Computed values

r²SCAN+rVV10 gives an isolated slab with 6 metal-atom layers built from bulk non-polar Pbcn ZrO2 in the (001) orientation (H2O adsorbed on both surfaces at 1 per 28 Å² each, indexed to lattice parameters 5.0, 5.6 and 5.2 Å) (remark: not checked against measurements; the Pbcn crystal isn't quite a minimum; it may have no barrier to the lower form; only metastable) a surface stress f_xx (x along the 5.03 Å cell edge, tensile > 0) of 0.16 N/m, a surface stress τ transverse to the 5.03 Å unit-cell edge (τ > 0 tensile) of 4.15 N/m and an absolute in-plane shear surface stress parallel to the 5.03 Å cell edge of 0.76 N/m.